DFT results

Q: What does r²SCAN give for Sr2Au2Zn3 (C2/m, #12)?
A: The E_f is -0.49 eV per atom.

Task: estimate the HSE06 result for Sr2AgBi2 (C2/m, #12).
Answer: computed energy gap including spin-orbit interaction 0.00 eV